## Mo₇V₃Se₁₈ in R3̄m, no. 166
DFT-r2SCAN results
calculated band gap: 0.80 eV

## Bi12O17(CO3) in R3
DFT-HSE06 results
calculated band gap: 3.59 eV

## BiGeAsO₆ in P312, no. 149
DFT-HSE06 results
calculated band gap: 4.02 eV

## AlBa₁₁As₉ in Iba2, no. 45
DFT-HSE06 results
calculated band gap: 1.56 eV

## Ti₂Sr₂BaGeO₉ in P4/mmm, no. 123
r²SCAN+rVV10 results
calculated band gap: 2.17 eV

## Ti₄LiC₃ON in R3m, no. 160
DFT-r2SCAN results
calculated band gap: 0.00 eV

## RuP₄ in P2₁/c, no. 14
DFT-r2SCAN results
calculated band gap: 1.31 eV
experiment: RuP4 (r, CdP4 type, P21/c): band gap 0.38 eV (powder, 300 to 500 K, thermal gap, twice the resistivity activation energy, resistivity vs temperature)

## Cs₆Al₄O₁₀ in Imm2, no. 44
DFT-r2SCAN results
calculated band gap: 1.79 eV

## ZnCdK₂P₂ in Pmma, no. 51
r²SCAN+rVV10 results
calculated band gap: 0.96 eV

## Ba₃TeO₆ in I4/m, no. 87
an optimally tuned hybrid with spin-orbit coupling results
calculated band gap: 6.05 eV

## TiTaRu4GaGe in P4/mmm
DFT-HSE06 results
calculated band gap: 0.23 eV

## HgGeS in Imm2, no. 44
DFT-HSE06 results
calculated band gap: 0.45 eV

## Al₃CaC₃ in P6₃/mmc, no. 194
DFT-r2SCAN results
calculated band gap: 0.00 eV

## Nb₂Mg₃O₈ in P2/c, no. 13
PBE0 results
calculated band gap: 5.74 eV

## BeTaB in C2/m, no. 12
DFT-r2SCAN results
calculated band gap: 0.00 eV

## CuBi₂NaTe₄ in R3m, no. 160
r²SCANh results
calculated band gap: 1.09 eV

## α-Bi2O3 in P21/c
DD-RSH-CAM with spin-orbit coupling results
calculated band gap: 3.47 eV
experiment: band gap 2.8 eV (α, monoclinic)

## α-Mg₂SiO₄
DD-r²SCANH results
calculated band gap: 9.03 eV
experiment: band gap 8.8 eV (forsterite)

## TiS₂ in P6₃/mmc, no. 194
HSE06+D3 results
calculated band gap: 0.22 eV
experiment: TiS2 (C6 (CdI2 type), P-3m1): optical gap 0.7 eV (298 K, near-stoichiometric, slightly Ti-rich)

## BeSiS₃ in Pmna, no. 53
GW (G0W0@r²SCAN) results
calculated band gap: 3.95 eV

## AlNaS₂ in Pbca, no. 61
DFT-HSE06 results
calculated band gap: 4.72 eV

## In₂AgNaO₄ in P6₃/mmc, no. 194
DFT-HSE06 results
calculated band gap: 2.11 eV

## Co₇O₈ in P1, no. 1
r²SCAN+U results
calculated band gap: 0.00 eV

## PtMgO₃ in R3̄, no. 148
DFT-HSE06 results
calculated band gap: 3.84 eV